{"compound": "amorphous SiO₂ surface with 4.1 OH groups per nm²", "system": "band of the rock of CH3 bonded to N (mixed with the rock of CH3 bonded to C; the higher in wavenumber of 2 such; 2 modes per cell) at the reacting site before the step (O)2Hf(NEtMe)2* + H2O → (O)2Hf(NEtMe)(OH)* + HNEtMe (earlier: Hf(NEtMe)4 binds at O-H and loses NEtMe as HNEtMe, then the grafted group loses NEtMe as HNEtMe to another O-H), cell area 1.5 nm²", "method": "PBEsol", "remark": "not checked against measurements; one small patch, and a learned potential made the glass", "infrared band strength per cell for out-of-plane polarisation [km/mol]": 27}